Computed values

* FeCo2 (P-3m1), (0001) surface, 18.2 Å film: SevenNet-0 (machine-learned potential) E$_{surf}$ 1.28 J m-2
* (10$\bar{1}$0) hexagonal CaCdPb surface (P$\bar{6}$2m), 6.7 Å thin film: DFT-PBE D(E) averaged from about 0.2 eV below to about 0.2 eV above E$_{F}$ 0.639 states/eV per atom
* (110) fluorite-type NiSi$_{2}$ surface, 17.3 Å thin film: revPBE (remark: doubtful: it includes the strain energy of another functional's geometry) E$_{surf}$ 1.04 J m-2
* monoclinic SnTi$_{2}$O$_{6}$ (C2): DFT-PBEsol cell length a 9.860 Å, lattice parameter b 5.559 Å, unit-cell parameter c 6.161 Å